First-principles data

Ta₂Si in I4/mcm, no. 140, +2.4% [100] uniaxial strain, lateral dimensions fixed | DFT-r2SCAN | N(E) within ~0.2 eV of EF: 0.501 states/eV per atom | E(ε) − E(0): 9.946 meV/atom | uniaxial stress σ (positive in tension): 8.139 GPa
W₆PtAg in Pm-3, no. 200, constrained to the Nb₆PtAg lattice | r2SCAN+rVV10 | N(E) within ~0.2 eV of EF: 0.938 states/eV per atom